First-principles data

When a Fe-for-Ta substitution in titanium tantalum nitride (TiTaN2) [I4_1/amd, no. 141] (atomically ordered alloy) is calculated with r2SCAN, the Bader charge on Fe is 1.08 e, the Fe site moment, m(Fe) is 3.08 Bohr magnetons, the trace of the relaxation volume tensor is -0.4 Å^3 and the minimum Fe-N distance is 2.17 Å.

We ran r2SCAN on wurtzite ZnS with Mg on 41.7% of the cation sites (stress-free, one quasi-random Zn28Mg20S48 cell) (remark: not checked against measurements) and found that its unit-cell edge length a is 3.896 Å and its cell length c is 6.346 Å.

We ran HSE06-D3(BJ)//r2SCAN+rVV10 with a ωB97M-V cluster correction on the reaction O-SiH2(NHtBu)* + iPrOH → O-SiH2(OiPr)* + tBuNH2 (co-reactant's ligand exchange; following O-H* + SiH2(NHtBu)2 → O-SiH2(NHtBu)* + tBuNH2; the grafted Si is bonded to one O of the surface) on (101) face of α-cristobalite (SiO2) bearing 4.9 single silanols (≡Si–OH) per square nanometre (1.63 nm² supercell) (remark: r2SCAN+rVV10 missed its lab check on barriers; a higher saddle may lie on the way; the by-product is still bonded) and found that its transition-state energy relative to the adsorbed products is 0.24 eV.

When a short-circuited metal/ferroelectric/metal stack of wurtzite Al0.67Sc0.33N (0001) on Mo(110), topped by Al(111) (8 cation planes thick, ordered alloy with zigzag chains of the rarer cation, bcc Mo and fcc Al strained to fit the film, abrupt single-domain model, polarized away from the top interface, at the interface that the polarization points toward) is calculated with r2SCAN+rVV10 (remark: not checked against measurements; an electrode reconstructed), the interfacial Sc–Mo contact density (Sc in the film, Mo in the electrode) is 16.9 per nm², the closest Sc(film)···Mo(electrode) contact is 2.77 Å and the avg. contact length, film Sc to electrode Mo is 3.47 Å.

We ran DD-r2SCAN + one-dimensional multiphonon theory with HSE06 coupling on a N-for-O substitution in anatase TiO2 [I4_1/amd, no. 141] (μ_tot(q = +2) = 1 μB, μ_tot(q = +1) = 0 μB, q = +1 in a metastable atomic configuration) (remark: one charge is never the lowest (negative U); it has rearranged away from the named sites; a lower electronic state was found; one vibration describes it poorly; other routes probably dominate; depends on where the coupling is taken; such values missed their lab check badly, and real capture can be far faster) and found that its electron capture cross section by direct multiphonon emission at 300 K for the defect in charge state +2 is 1.3e-16 cm².

We ran r2SCAN on Cl diffusion along the coincidence interface of Mo(110) with Si-terminated 3C-SiC(111) (6:5 heterointerface supercell, azimuthal angle 19.5°, misfit strain of 2.3% and 0.2% accommodated in SiC) (remark: this method missed its lab check; an idealized interface) and found that its substitutional Cl energy relative to the most stable Cl site there is 0.00 eV, its energy of the Cl_Mo–V_Mo pair relative to the most stable Cl state there is 0.53 eV and its energy penalty for Cl as an interstitial or interstitialcy relative to its most stable state there is 0.87 eV.

We ran LDA on rock salt GaN with Li on 8.33% of the cation sites and Ta on 8.33% of the cation sites (stress-free, one quasi-random Ga40Li4Ta4N48 cell) (remark: not checked against measurements) and found that its unit-cell edge length a is 4.211 Å.

We ran r2SCAN+rVV10//rev-vdW-DF2 on decomposition of SiCl3N(C(CH3)(NCH(CH3)2))(CH(CH3)2)* to iPr-amd* and SiCl3* on the Ni/Si termination of NiSi(010) (b < a < c axis convention) (iPr-amd: N,N'-diisopropylacetamidinate) (remark: the same calculation in rev-vdW-DF2 missed its lab check; the path may rise further; only an estimate, as no saddle converged) and found that its ETS relative to the gas-phase reactant is -0.63 eV.

When one impact of a neutral 35 eV Ar atom on clean TiN(100) (incident along the normal, aimed at a point 0.1 Å from the highest Ti atom, on a line that passes 0.10 Å from Ti 0.2 Å below the top and 0.10 Å from N 2.2 Å below the top, slab at 0 K, at the moment of the greatest force on the projectile) is calculated with PBEsol on r2SCAN geometries (remark: not checked against measurements; one trajectory, not a mean), the E_pot relative to the resting slab plus the isolated projectile is 20.50 eV.

When α-In2Se3-type Al2SSe2 QL, atomic order S-Al-Se-Al-Se (bottom first) (polar form = fourfold metal below, reversed form = fourfold metal above, evaluated at the polar form's lattice) is calculated with PBEsol (remark: not checked against measurements), the total-energy difference E − E(polar) is 54.50 meV per 5-atom cell and the electrostatic potential difference (top vacuum minus bottom vacuum) is 1.980 V.

When an ordered monolayer of the thiol C12H10S (R-SH → RS* + ½ H2, R = biphenyl-4-yl) on bare Co(0001) (3.17 molecules per nm², 1 per cell) is calculated with rev-vdW-DF2, the avg. no. of bonds to substrate is 3 per molecule and the mean molecule–substrate sulfur–cobalt bond distance is 2.29 Å.

We ran r2SCAN-D4/SMD//B3LYP-D4 on rupture of the Si–N bond of Si(CH2SiH3)(OH)2-NHSiH3 (a molecular model of SiCN) in water on attack by HO2⁻ (whose O–O linkage stays intact) (associative pathway, 3 additional explicit waters, etchant concentration 1 mol/L) (remark: this method missed its lab check) and found that its Gibbs free energy of the product complex relative to the separated reactants at 25 °C is -26.9 kJ mol⁻¹.

We ran r2SCAN+rVV10 on the WSi2(110)/wz-AlN(0001)/WSi2(110) stack in short circuit (8 cation planes thick, tetragonal WSi2 strained to fit the film, abrupt single-domain model, polarized from bottom to top, with one N moved from the film's outermost layer into the electrode at the bottom interface, one per 75 Å², neutral cell, planes counted from the interface that the polarization points away from) (remark: not checked against measurements; an electrode reconstructed) and found that its g(EF) for cation layer 7 is 0.0046 per eV per cation and its g(EF) for cation layer 8 is 0.013 per eV per cation.

When interstitial sodium at an undissociated basal-plane screw dislocation in gallium nitride (GaN) [P6_3mc, no. 186] (Burgers vector 1/3⟨11-20⟩, line along ⟨11-20⟩, core structure: shuffle set, in the middle of a six-membered ring, one defect per 12.7 Å of line) is calculated with r2SCAN (remark: this method missed its lab check in Si; the core shifts or is rebuilt, so it depends on the defects' spacing), the defect–dislocation binding energy at EF = EV + 0.16 eV, positive for attraction is 0.73 eV and the defect–dislocation binding energy at EF = EV + 2.15 eV, positive for attraction is 1.93 eV.

When a Bi-for-Ti substitution in tetragonal PbTiO3 [P4mm, no. 99] is calculated with HSE06 (remark: this method missed its lab check), the highest stable charge q is 1 e and the lowest charge state that is stable is -1 e.

We ran HSE06 on an O vacancy near the interface of Al2O3 on Ga-terminated GaAs(001) (5.9 Å into the amorphous Al2O3 from interface 2, the lower cation-terminated (001) face of GaAs against Al2O3, at a site bonded to 3 Al) (remark: one site in one model; one charge is only metastable; includes a wider rearrangement of the stack; a lower structure may be missing; this method missed its lab check; includes rebonding) and found that its trap energy ET − Ev in GaAs band-edge reference, vertical transition +1 → +2 is -0.06 eV, its relaxation energy after the vertical transition from charge +1 to +2 is 2.33 eV and its mass-weighted displacement ΔQ between charge states +2 and +1 is 10.8 amu^½ Å.